DFT results

[Boltzmann transport with scattering in proportion to the density of states (r²SCAN's bands fitted to HSE06's, with spin-orbit coupling)] SrCdO2 (No. 166), temperature: 600, bands: hse06, doping: 21: p-type Seebeck coefficient S (p = 10²¹ cm⁻³, T = 600 K, τ⁻¹ ∝ DOS) = 228 μV/K
[r2SCAN] MgGe(BO3)2 (No. 148): E_form = -2.48 eV atom⁻¹
[r2SCAN] BaO2 (No. 58): shear modulus of elasticity = 32 GPa, elastic modulus = 84 GPa
[r²SCAN+U] MgCoAlO4 (P4122): crystallographic density Dx = 4.38 g/cm3, decomposition energy ΔEd (compound minus competing phases) = -5 meV per atom